DFT results

Ba₅In₂Ge (space group I4/mcm, tetragonal) was studied in r2SCAN, where its number of electrons in occupied 5p states per Ba atom equals 6.0, its occupied Ba 5p band centre relative to E_F equals -14.29 eV, its number of electrons in occupied 5s states per In atom equals 1.5, its occupied In 5s band centre relative to E_F equals -5.07 eV, its number of electrons in occupied 5p states per In atom equals 3.1 and its occupied In 5p band centre relative to E_F equals -1.04 eV.
BaEuMgSb2 (space group Cmc21) was studied in r2SCAN+rVV10, where its number of electrons in occupied 5p states per Ba atom equals 6.0, its occupied Ba 5p band centre relative to E_F equals -14.39 eV, its number of electrons in occupied 5d states per Eu atom equals 1.7, its number of electrons in occupied 4f states per Eu atom equals 6.9, its occupied Eu 4f band centre relative to E_F equals -0.25 eV and its number of electrons in occupied 5s states per Sb atom equals 1.6.
Ca₅PaN₅ (space group C2/m, monoclinic) was studied in r2SCAN, where its number of electrons in occupied 6d states per Pa atom equals 2.1, its occupied Pa 6d band center relative to the valence band maximum equals -2.21 eV, its number of electrons in occupied 5f states per Pa atom equals 1.6, its occupied Pa 5f band center relative to the valence band maximum equals -1.07 eV, its number of electrons in occupied 2p states per N atom equals 4.5 and its occupied N 2p band center relative to the valence band maximum equals -1.36 eV.
Within r2SCAN+rVV10, TlNCl (space group Immm) is found to have a number of electrons in occupied 3p states per Cl atom of 5.4 and an occupied Cl 3p band center relative to the valence band maximum of -1.60 eV.
Within r2SCAN+rVV10, C28H22CuN4O6 (space group P-1) is found to have a number of electrons in occupied 2p states per N atom of 3.3, an occupied N 2p band center relative to the valence band maximum of -5.58 eV, a number of electrons in occupied 1s states per H atom of 0.7, an occupied H 1s band center relative to the valence band maximum of -6.36 eV, a number of electrons in occupied 3d states per Cu atom of 9.3 and an occupied Cu 3d band center relative to the valence band maximum of -1.94 eV.
Within r2SCAN, TiTaNbRh (space group P4mm, tetragonal) is found to have a number of electrons in occupied 4d states per Rh atom of 8.3 and an occupied Rh 4d band centre relative to E_F of -3.36 eV.
Within r2SCAN+rVV10, C₁₄H₁₂F₃NO₄ (space group P1̄, triclinic) is found to have a number of electrons in occupied 2p states per C atom of 2.6, an occupied C 2p band center relative to the valence band maximum of -5.55 eV, a number of electrons in occupied 1s states per H atom of 0.7, an occupied H 1s band center relative to the valence band maximum of -5.56 eV, a number of electrons in occupied 2p states per O atom of 4.3 and an occupied O 2p band center relative to the valence band maximum of -4.90 eV.
Hf₂IrGa₃ (space group Cm, monoclinic) was studied in r2SCAN, where its number of electrons in occupied 4p states per Ga atom equals 2.3 and its occupied Ga 4p band centre relative to E_F equals -3.79 eV.
Sr₂BiCuO₆ (space group C2/m, monoclinic) was studied in r2SCAN, where its number of electrons in occupied 6s states per Bi atom equals 1.0, its occupied Bi 6s band center relative to the valence band maximum equals -8.99 eV, its number of electrons in occupied 6p states per Bi atom equals 1.1, its occupied Bi 6p band center relative to the valence band maximum equals -4.09 eV, its number of electrons in occupied 3d states per Cu atom equals 9.0 and its occupied Cu 3d band center relative to the valence band maximum equals -3.07 eV.
Within r2SCAN, TlAg(BF4)2 (space group R-3) is found to have a number of electrons in occupied 2p states per B atom of 0.8, an occupied B 2p band center relative to the valence band maximum of -6.64 eV, a number of electrons in occupied 2p states per F atom of 5.5 and an occupied F 2p band center relative to the valence band maximum of -4.45 eV.
FeRh₄AgGa₂ (space group P4/mmm, tetragonal) was studied in r2SCAN, where its number of electrons in occupied 3d states per Fe atom equals 6.3, its occupied Fe 3d band centre relative to E_F equals -3.85 eV, its number of electrons in occupied 4d states per Rh atom equals 8.4, its occupied Rh 4d band centre relative to E_F equals -2.39 eV, its number of electrons in occupied 4d states per Ag atom equals 9.7 and its occupied Ag 4d band centre relative to E_F equals -4.71 eV.
CsBiZn₂Cl₈ (space group R3̄, rhombohedral) was studied in r2SCAN+rVV10, where its number of electrons in occupied 5p states per Cs atom equals 6.0, its occupied Cs 5p band center relative to the valence band maximum equals -6.01 eV, its number of electrons in occupied 6s states per Bi atom equals 2.0, its occupied Bi 6s band center relative to the valence band maximum equals -9.21 eV, its number of electrons in occupied 6p states per Bi atom equals 1.8 and its number of electrons in occupied 3d states per Zn atom equals 10.
Within r2SCAN+rVV10, ordered TlHg₀.₅Zn₀.₅Cl₃ (space group C2/m, monoclinic) is found to have a number of electrons in occupied 6s states per Tl atom of 2.0, an occupied Tl 6s band center relative to the valence band maximum of -2.75 eV, a number of electrons in occupied 6p states per Tl atom of 0.7, a number of electrons in occupied 5d states per Hg atom of 9.9, an occupied Hg 5d band center relative to the valence band maximum of -5.63 eV and a number of electrons in occupied 3d states per Zn atom of 10.
Within r2SCAN, CaAg₂Si₂ (space group P4/nmm, tetragonal) is found to have a number of electrons in occupied 4d states per Ag atom of 9.7, an occupied Ag 4d band centre relative to E_F of -5.62 eV, a number of electrons in occupied 3p states per Si atom of 3.4 and an occupied Si 3p band centre relative to E_F of -2.94 eV.
Zn₈GaAl₆ (space group P3̄, trigonal) was studied in r2SCAN, where its number of electrons in occupied 3d states per Zn atom equals 10, its occupied Zn 3d band centre relative to E_F equals -8.09 eV, its number of electrons in occupied 4s states per Ga atom equals 1.5, its occupied Ga 4s band centre relative to E_F equals -5.08 eV, its number of electrons in occupied 4p states per Ga atom equals 2.1 and its occupied Ga 4p band centre relative to E_F equals -3.82 eV.
Within r2SCAN+rVV10, BaAg2IrBr8 (space group P-1) is found to have a number of electrons in occupied 4p states per Br atom of 5.4 and an occupied Br 4p band centre relative to E_F of -2.59 eV.